Task: estimate the r2SCAN meta-GGA result for Sc3N [P63/mmc].
Answer: density ρ 3.43 g cm⁻³, energy above the convex hull of competing phases 15 meV/atom, energy of cohesion 5.30 eV per atom and N(EF) 0.46 per eV per atom

Task: estimate the HSE06 hybrid DFT result for monoclinic Mn2Be7O11 [No. 4].
Answer: average volume per atom 8 Å3/atom